| Compound | System | Method | Calculated bandgap [eV] |
|---|---|---|---|
| stannite CdCu$_2$SiTe$_4$ | ε_[110] = +1.6%, uniaxial | WC | 0.25 |